{"compound": "Sm2Cu3As3", "space_group": "Pnma", "method": "r²SCAN", "Sm 5d contribution to N(E_F) in states per eV per Sm atom": 0.092, "Cu 3d contribution to N(E_F) in states per eV per Cu atom": 0.023, "As 4s contribution to N(E_F) in states per eV per As atom": 0.003, "As 4p contribution to N(E_F) in states per eV per As atom": 0.051}
{"compound": "Ca2CoC", "space_group": "I-42d", "method": "r²SCAN", "Ca 3d contribution to N(E_F) in states per eV per Ca atom": 0.099, "Co 3d contribution to N(E_F) in states per eV per Co atom": 0.12, "C 2p contribution to N(E_F) in states per eV per C atom": 0.031}
{"compound": "Na2NiInO4", "space_group": "P2/m", "method": "r2SCAN+U", "Ni 3d contribution to N(E_F) in states per eV per Ni atom": 0.23, "In 5s contribution to N(E_F) in states per eV per In atom": 0.00, "In 5p contribution to N(E_F) in states per eV per In atom": 0.013, "O 2p contribution to N(E_F) in states per eV per O atom": 0.18}
{"compound": "Ca2NiIr3Ga4", "space_group": "P-4m2", "method": "r²SCAN", "Ca 3d contribution to N(E_F) in states per eV per Ca atom": 0.18, "Ni 3d contribution to N(E_F) in states per eV per Ni atom": 0.29, "Ir 5d contribution to N(E_F) in states per eV per Ir atom": 0.36, "Ga 4s contribution to N(E_F) in states per eV per Ga atom": 0.055, "Ga 4p contribution to N(E_F) in states per eV per Ga atom": 0.28}
{"compound": "La6CoNiAg2", "space_group": "R-3", "method": "r²SCAN", "La 5d contribution to N(E_F) in states per eV per La atom": 1.22, "La 4f contribution to N(E_F) in states per eV per La atom": 0.12, "Co 3d contribution to N(E_F) in states per eV per Co atom": 0.38, "Ni 3d contribution to N(E_F) in states per eV per Ni atom": 0.31, "Ag 4d contribution to N(E_F) in states per eV per Ag atom": 0.046}
{"compound": "MgAu2Ga", "space_group": "P63/mmc", "method": "r²SCAN", "Au 5d contribution to N(E_F) in states per eV per Au atom": 0.061, "Ga 4s contribution to N(E_F) in states per eV per Ga atom": 0.076, "Ga 4p contribution to N(E_F) in states per eV per Ga atom": 0.39}
{"compound": "Nb3V2Ru", "space_group": "Cmmm", "method": "r²SCAN", "Nb 4d contribution to N(E_F) in states per eV per Nb atom": 0.61, "V 3d contribution to N(E_F) in states per eV per V atom": 1.12, "Ru 4d contribution to N(E_F) in states per eV per Ru atom": 0.36}
{"compound": "V4Mn5Fe", "space_group": "P4/mmm", "method": "r²SCAN", "V 3d contribution to N(E_F) in states per eV per V atom": 0.56, "Mn 3d contribution to N(E_F) in states per eV per Mn atom": 0.38, "Fe 3d contribution to N(E_F) in states per eV per Fe atom": 1.13}
{"compound": "Ba8AuZn2", "space_group": "C2/m", "method": "r²SCAN", "Ba 5d contribution to N(E_F) in states per eV per Ba atom": 0.87, "Au 5d contribution to N(E_F) in states per eV per Au atom": 0.025, "Zn 3d contribution to N(E_F) in states per eV per Zn atom": 0.004}
{"compound": "Fe4Co3", "space_group": "R3m", "method": "r²SCAN", "Fe 3d contribution to N(E_F) in states per eV per Fe atom": 0.30, "Co 3d contribution to N(E_F) in states per eV per Co atom": 0.44}
{"compound": "TiCr3Ni12", "space_group": "P4/mmm", "method": "r²SCAN", "Ti 3d contribution to N(E_F) in states per eV per Ti atom": 0.20, "Cr 3d contribution to N(E_F) in states per eV per Cr atom": 1.15, "Ni 3d contribution to N(E_F) in states per eV per Ni atom": 0.74}
{"compound": "In8Ga6Sn", "space_group": "R-3", "method": "r²SCAN", "In 5s contribution to N(E_F) in states per eV per In atom": 0.12, "In 5p contribution to N(E_F) in states per eV per In atom": 0.32, "Ga 4s contribution to N(E_F) in states per eV per Ga atom": 0.11, "Ga 4p contribution to N(E_F) in states per eV per Ga atom": 0.31, "Sn 5s contribution to N(E_F) in states per eV per Sn atom": 0.086, "Sn 5p contribution to N(E_F) in states per eV per Sn atom": 0.42}